{"compound": "Nb2O5 (niobium(V) oxide)", "space_group": "#82", "experiment": "Nb2O5 (phase not stated): formation enthalpy -1905 kJ/mol (298 K)", "method": "r²SCAN", "formation enthalpy [eV atom⁻¹]": -2.88}
{"compound": "Ti7F27", "space_group": "#1", "method": "r2SCAN+U+rVV10", "formation enthalpy [eV atom⁻¹]": -3.55}
{"compound": "Hf2WB6", "space_group": "#166", "method": "r²SCAN", "formation enthalpy [eV atom⁻¹]": -0.74}
{"compound": "Sn(AsF6)2", "space_group": "#198", "method": "r²SCAN", "formation enthalpy [eV atom⁻¹]": -2.31}
{"compound": "AlGe2AsO8", "space_group": "#15", "method": "r2SCAN+rVV10", "formation enthalpy [eV atom⁻¹]": -2.04}
{"compound": "Ba2ThTiO6", "space_group": "#148", "method": "r²SCAN", "formation enthalpy [eV atom⁻¹]": -3.48}
{"compound": "Li3FeAl2O6", "space_group": "#33", "method": "r2SCAN+U", "formation enthalpy [eV atom⁻¹]": -2.65}
{"compound": "K2BaNi2TeO9", "space_group": "P63/mmc", "method": "r2SCAN+U", "formation enthalpy [eV atom⁻¹]": -1.51}
{"compound": "TcO(PO4)", "space_group": "#85", "method": "r²SCAN", "formation enthalpy [eV atom⁻¹]": -1.86}
{"compound": "CeThO4", "space_group": "P-3m1", "method": "r2SCAN+rVV10", "formation enthalpy [eV atom⁻¹]": -3.94}
{"compound": "Sc2Hf8Sn2N9", "space_group": "#123", "method": "r²SCAN", "formation enthalpy [eV atom⁻¹]": -1.71}
{"compound": "Ge2MoO6", "space_group": "#12", "method": "r2SCAN+rVV10", "formation enthalpy [eV atom⁻¹]": -1.96}
{"compound": "Pb3Te4", "space_group": "#166", "method": "r2SCAN+rVV10", "formation enthalpy [eV atom⁻¹]": -0.29}
{"compound": "Ca12TcIr11", "space_group": "P-31m", "method": "r²SCAN", "formation enthalpy [eV atom⁻¹]": -0.35}
{"compound": "TlAuS2", "space_group": "#12", "method": "HSE", "formation enthalpy [eV atom⁻¹]": -0.16}
{"compound": "Sn7Ge15IrO44(AsO4)", "space_group": "#1", "system": "spin polarization neglected", "method": "r2SCANh", "formation enthalpy [eV atom⁻¹]": -1.69}